Formula; Space group; System; Functional; Result
chalcopyrite copper aluminum sulfide(1 0 1); I-42d, no. 122; against: water; band alignment (HSE06, as a correction to r2SCAN+rVV10); "HER driving force of conduction-band electrons at pH 7 from HSE06 0.88 eV; OER driving force of photogenerated holes at pH 7 from HSE06 1.03 eV; lower of the HER and OER driving forces at pH 7 for the most stable facet (HSE06) 0.88 eV"
ThBi₂O₄S(0001); R-3m, no. 166; against: water; band alignment (HSE06, as a correction to r2SCAN+rVV10); "HER driving force of conduction-band electrons at pH 7 from HSE06 0.19 eV; OER driving force of photogenerated holes at pH 7 from HSE06 1.62 eV; limiting driving force for water splitting at pH 7 (HSE06) 0.19 eV"
BiCdO2I; Amm2; (010) surface, against: water; band alignment (HSE06, as a correction to r2SCAN+rVV10); "HER driving force of conduction-band electrons at pH 7 from HSE06 0.85 eV; OER driving force of photogenerated holes at pH 7 from HSE06 0.62 eV; limiting driving force for water splitting at pH 7 (HSE06) 0.62 eV"